Crystal; Theory; Remark; Result
AlAs1−xSbx (x = 0.1875)/In0.1875Al0.8125As0.75Sb0.25 heterostructure, strained to InP (001); HSE06 + SOC; -; "Ec(In0.1875Al0.8125As0.75Sb0.25) - Ec(AlAs0.8125Sb0.1875) 0.244 eV; Ev(AlAs0.8125Sb0.1875) - Ev(In0.1875Al0.8125As0.75Sb0.25) -0.104 eV; calculated Eg(AlAs0.8125Sb0.1875) 1.491 eV; calculated Eg(In0.1875Al0.8125As0.75Sb0.25) 1.631 eV"
BaSnxTi1−xO3 (x = 0.5)/LaScO3 heterostructure, strained to KTaO3 (001); a dielectric-dependent hybrid + SOC; this method failed a lab check: barrier for electrons; Ec(LaScO3) - Ec(BaSn0.5Ti0.5O3) 1.487 eV
CdSe/ZnSe1−xTex (x = 0.9375) heterostructure, strained to CdSe (110); HSE06 + SOC; -; "Ec(ZnSe0.0625Te0.9375) - Ec(CdSe) 1.193 eV; Ev(CdSe) - Ev(ZnSe0.0625Te0.9375) -0.763 eV; calculated Eg(CdSe) 1.387 eV; calculated Eg(ZnSe0.0625Te0.9375) 1.817 eV"
InxAl1−xSb (x = 0.4375)/In0.5625Al0.4375As0.3125Sb0.6875 heterostructure, strained to In0.4375Al0.5625Sb (001); HSE06 + SOC; -; "Ec(In0.5625Al0.4375As0.3125Sb0.6875) - Ec(In0.4375Al0.5625Sb) -0.461 eV; Ev(In0.4375Al0.5625Sb) - Ev(In0.5625Al0.4375As0.3125Sb0.6875) -0.011 eV; calculated Eg(In0.4375Al0.5625Sb) 1.117 eV; calculated Eg(In0.5625Al0.4375As0.3125Sb0.6875) 0.645 eV"